- polar o-Hf₀.₅Zr₀.₅O₂ with 6.25% of the cations replaced by Sc and 1.56% of the O sites left vacant as compensation, (001) film, -3% biaxial strain, Hf₁₅Zr₁₅Sc₂O₆₃ SQS cell, homogeneous polarization switching with polar and spacer layers interchanged: r2SCAN+rVV10 (remark: not checked against measurements) polarisation switching barrier 59.6 meV per formula unit, relative energy of the reversed state (initial state = 0, dopants not redistributed) 21.1 meV per formula unit, Ps along c (ΔP/2) 58.6 μC/cm²